Crystal, Symmetry, Case, Method, Remark, Result, experiment
RhPt₄(110) surface, #87, 4.4 Å thick film, DFT (LDA), doubtful: it includes the strain energy of another functional's geometry, E_surf 2.95 J m-2, -
Zr₄C₂TeSe(11-20) surface, #187, 3.5 Å thick film, DFT-PBEsol, -, E_surf 1.58 J m-2, -
MgRh₂PtB, #123, -, DFT-PBEsol, -, D(E) averaged from about 0.4 eV below to about 0.4 eV above EF 0.628 states/eV per atom, -
Ni₂Cu(001) surface, #15, 8.1 Å thick film, DFT-r2SCAN, -, workfunction 4.90 eV, -
chalcopyrite ZnSnP₂, #122, -, M06-2X, -, theoretical largest eigenvalue gap in the neighborhood of the Fermi level 3.982 eV; theoretical electronic gap between occupied and empty levels 3.982 eV, "band gap 1.66 eV (chalcopyrite, at Γ)"
MgHg5SeTe5, P1, "P substituting for Te (site 2 of 5), 1 in 15", DFT-HSE06, doubtful: it includes the strain energy of another functional's geometry, substitutional energy 1.49 eV, -
BaTiNiAs₂, #119, -, MS1, doubtful: the gap is so narrow that the bands may be crossed or inverted, theoretical band gap Eg 0.09 eV, -
LaCoBN, #129, -, DFT (LDA), -, theoretical band gap Eg 0.00 eV, -
In₂Au₄SbBi, #139, "neutral In-site vacancy (V_In), 32-atom host supercell, chemical potentials taken from the elemental phases", DFT-r2SCAN, -, E_f 1.23 eV, -
MoPd₃Se₈, #148, -, DFT-PBEsol, -, mean atomic volume 19.1 Å3/atom, -
LaRh, #11, -, optB88-vdW, -, D(E) averaged from about 0.4 eV below to about 0.4 eV above EF 0.505 states/eV per atom, -
CaSc₂Zn₉(100) surface, #12, 8.5 Å thick film, BLYP, -, workfunction 2.98 eV, -
ScPd₄ZnInGa, #71, -, DFT-r2SCAN, -, E_form -0.69 eV atom⁻¹, -
Sr₈Cu₇Pd, #38, dopants on nearby sites, r2SCAN+SOC, -, D(E) averaged from about 0.4 eV below to about 0.4 eV above EF 0.567 states/eV per atom, -
InS, #58, "I dopant on a S site (I_S), 1 of 16 replaced", DFT-PBEsol, doubtful: it relaxed to a cell whose proportions differ from the given one's by over 8%, theoretical largest eigenvalue gap in the neighborhood of the Fermi level 0.294 eV; theoretical electronic gap between occupied and empty levels 0.000 eV, "undoped InS (orthorhombic, Pnnm): band gap 2.07 eV (4.2 K)"
Pt₂Ge, #139, "Sb dopant on a Ge site (Sb_Ge), 1 of 8 replaced", DFT (LDA), -, D(E) averaged from about 0.4 eV below to about 0.4 eV above EF 0.283 states/eV per atom, -